Calculated properties

CaScMg4 (F-43m, #216) was studied in DFT-r2SCAN, where its shortest Mg–Mg distance equals 2.99 Å, its nearest-neighbour bond length d(Sc–Mg) equals 3.52 Å and its nearest-neighbour bond length d(Ca–Mg) equals 3.53 Å.
Within DFT-HSE06, Pd2N2F3 (C2/m, #12) is found to have a calculated energy gap of 0.80 eV.
Within r2SCAN+rVV10, FrBi2S4 (P-1, #2) is found to have an average Bader volume per Fr atom of 39.1 Å3, an average Bader volume per Bi atom of 24.7 Å3 and an average Bader volume per S atom of 29.8 Å3.
Within r2SCAN+U, Rb3Cu2InF9 (C2/m, #12) is found to have a mean atoms-in-molecules (AIM) charge on Rb of 0.90 e, a mean atoms-in-molecules (AIM) charge on Cu of 1.14 e, a mean atoms-in-molecules (AIM) charge on In of 2.15 e and a mean atoms-in-molecules (AIM) charge on F of -0.79 e.
Within r2SCAN+U, Cs2NpF6 (P-3m1, #164) is found to have a magnitude of the Np spin magnetic moment with spin-orbit coupling of 2.45 Bohr magnetons and a net spin magnetic moment including spin–orbit interaction of 2.87 μB per formula unit.
ZnGeO3 ilmenite was studied in DFT-r2SCAN, where its single-crystal elastic constant C11 equals 381 GPa, its single-crystal elastic constant C12 equals 169 GPa, its single-crystal elastic constant C13 equals 104 GPa, its single-crystal elastic constant C33 equals 282 GPa, its single-crystal elastic constant C44 equals 30.6 GPa and its single-crystal elastic constant C14 equals 20.2 GPa.
Within r2SCAN+U, MnPaReO6 (P-31c, #163) is found to have a μ_0M_s of 0.30 T.
K3U2ZrS6 (C2/m) was studied in r2SCAN+rVV10, where its nearest-neighbour bond length d(Zr–S) equals 2.67 Å, its nearest-neighbour bond length d(U–S) equals 2.79 Å and its nearest-neighbour bond length d(K–S) equals 3.11 Å.
Within DFT-r2SCAN, MgAuP (P3m1, #156) is found to have a DOS at the Fermi level (SOC included) of 0.19 per eV per atom.
Within DFT-r2SCAN, U2OsAl3 (P63/mmc, #194) is found to have a ρλ along the worst axis of 28.9 ×10⁻¹⁶ Ω m² and a spin polarization P of the electric current of -39 %.
NaTlMoCl6 (P-31c) was studied in r2SCAN+U+rVV10, where its effective mass of electrons in the (001) plane equals 4.7 m_e.
Within DFT-r2SCAN, Ba3Ag4Sn8 (C2/m) is found to have a calculated electronic band gap E_g with SOC included of 0.00 eV.